Simulation summary

Calculations on the arsenic recoil atom in AlAs (space group F-43m) (bonded to 4 Al, 144-atom cell at 0 K, kicked about 3° off [100], 52° from pointing at a bonded neighbour, on a line that passes 1.9 Å from the Al atom 4.3 Å ahead, one trajectory after a recoil of 14.3 eV) with r2SCAN molecular dynamics yield a number of vacant Al sites left of 0.00, a number of vacant As sites left of 1, a number of atoms left out of place (interstitial, shifted or on another element's site) of 2, a number of atoms that took a like atom's site of 0.00 and a final distance of the struck atom from its site of 4.9 Å.
With r2SCAN molecular dynamics, we obtain for a recoiling Al atom in AlSb (space group F-43m) (bonded to 4 Sb, 144-atom cell at 0 K, kicked about 3° off [111], 3° from pointing at a bonded neighbour, on a line that passes 0.1 Å from the Sb atom 2.7 Å ahead, one trajectory after a recoil of 13.1 eV) a number of vacant Al sites left of 1, a number of vacant Sb sites left of 0.00, a number of atoms left out of place (interstitial, shifted or on another element's site) of 1, a number of atoms that took a like atom's site of 0.00 and a final distance of the struck atom from its site of 5.2 Å.